DFT results

Within DFT-r2SCAN, Pd3Au12In (P4/mmm) is found to have a g(EF) of 0.26 per eV per atom.

Within r²SCAN+U+rVV10, Na6MnI2Br6 (No. 225) is found to have an energy separation to the next valence band of the same spin of 0.03 eV.

Within DFT-r2SCAN, the Nb-Cr-Ru compound Nb5Cr4Ru (No. 123) is found to have a σ_abs/V for a small spherical nanoparticle in water at λ = 400–700 nm of 8.3 μm²/μm³ and a σ_abs/V for a small spherical nanoparticle in water at λ = 700–1350 nm of 4.2 μm²/μm³.

Within DFT-r2SCAN, the Y-Au-Zn compound Y2Au2Zn (No. 127) is found to have a ρλ along the worst axis of 17.5 ×10⁻¹⁶ Ω m².

Within DFT-r2SCAN, the Y-Pt-Al compound Y3Pt3Al8 (No. 12) is found to have a width of the energy range where the principal components of Re ε differ in sign of 0.00 eV and an average interband ε₂ between 800 and 2500 nm of 39.

Within r²SCAN+rVV10, K2Hg2HfI6 (potassium mercury hafnium iodide) (No. 12) is found to have a ⟨V_Bader⟩(K) of 23.6 Å³, a ⟨V_Bader⟩(Hg) of 43.6 Å³, a ⟨V_Bader⟩(Hf) of 14.2 Å³ and a ⟨V_Bader⟩(I) of 50.1 Å³.

BaYCoMnO5 (No. 99) was studied in r²SCAN+U, where its transport spin polarization equals 9 %.

Within DFT-r2SCAN, ZrCo2Ge2 (I4/mmm) is found to have an absorptive part of the interband relative permittivity at 0.5 eV of 62, an absorptive part of the interband relative permittivity at 0.75 eV of 38, an absorptive part of the interband relative permittivity at 1 eV of 29, an absorptive part of the interband relative permittivity at 1.25 eV of 21, an absorptive part of the interband relative permittivity at 1.5 eV of 16 and an absorptive part of the interband relative permittivity at 2 eV of 14.

Within DFT-r2SCAN, Hf2AuGa2 (P4/mbm) is found to have an elastic constant C11 of 258 GPa, an elastic constant C12 of 94.3 GPa, an elastic constant C13 of 94.9 GPa, an elastic constant C33 of 214 GPa, an elastic constant C44 of 109 GPa and an elastic constant C66 of 95.3 GPa.

Within r²SCAN+U, Sr3CeTi4O12 (strontium cerium titanium oxide) (No. 6) is found to have a plasma frequency of 2.14 eV, a r.m.s. Fermi speed of 3.77 ×10⁵ m/s, a ρ·λ of 40.9 ×10⁻¹⁶ Ω m², a smallest intraband plasma frequency of 2.04 eV, a maximum plasma frequency of 2.29 eV and a product of bulk resistivity and mean free path (ρ0λ) along the optimal axis of 37.5 ×10⁻¹⁶ Ω m².

BaFe2O(BO3)2 (No. 155) was studied in r²SCAN+U, where its effective mass of electrons equals 28.00 mₑ.

the Ta-V-Al compound Ta2V3Al (No. 166) was studied in DFT-r2SCAN, where its unsigned quadrupole coupling constant (QCC) of V equals 4.80 MHz, its highest ν_NQR(V) equals 1.03 MHz, its principal EFG component Vzz at the Al site equals -1.55 ×10²¹ V/m², its aluminum electric field gradient (EFG) asymmetry parameter equals 0.00, its unsigned quadrupole coupling constant (QCC) of Al equals 5.49 MHz and its highest ν_NQR(Al) equals 1.65 MHz.